DFT results

compound & space group & method & result & measured \\
\hline
Mn2GeSe5 & C2221 & HSE06+D3 & computed minimum direct band gap 1.88 eV; volumetric mass density 5.11 g cm⁻³ & - \\
PbGe2O6 & P2_12_12 & HSE06 & computed minimum direct band gap 1.92 eV & - \\
La3AgO5 & P2_1/m & r2SCAN & computed minimum direct band gap 3.01 eV & - \\
In2Cr2O7 & Cc & r2SCAN & computed minimum direct band gap 0.68 eV & - \\
AgMgCdInTe4 & I-4 & HSE06 & computed minimum direct band gap 1.56 eV & - \\
LiMnO2 & Pmmn & HSE06 & computed minimum direct band gap 3.56 eV; volumetric mass density 4.25 g cm⁻³; decomposition energy (negative if stable) -46 meV atom⁻¹ & density = 4.2 g/cm³ (orthorhombic) \\
Be19SiO2N10 & P6_3/mmc & HSE06 & computed minimum direct band gap 2.94 eV & - \\
Ge2WSe7 & P2 & r2SCAN+rVV10 & computed minimum direct band gap 1.36 eV & - \\
YScZrO5 & P-1 & r2SCAN & computed minimum direct band gap 4.32 eV & - \\
LiIn2RuO6 & R3 & HSE06 & computed minimum direct band gap 2.59 eV & - \\
Ba3P2F4 & C222 & HSE06 & computed minimum direct band gap 1.30 eV; computed energy gap including spin-orbit interaction 1.29 eV & - \\
Cd3SeS2 & Cmc2_1 & r2SCAN+rVV10 & computed minimum direct band gap 1.43 eV & - \\